Computed values

HfNbC2 in P4/mmm (-0.8% biaxial strain in the (100) plane) was studied in DFT-PBE, where its volume equals 11.7 Å³/atom.
Within PET-OMat-S (machine-learned potential), Li2Al4PtNi in R-3m is found to have a shear modulus (Hill average) of 62.79 GPa, a Young's modulus (Hill average) of 158.8 GPa, an elastic constant C11 of 220.2 GPa, an elastic constant C12 of 69.72 GPa, an elastic constant C13 of 45.24 GPa and an elastic constant C33 of 249.9 GPa.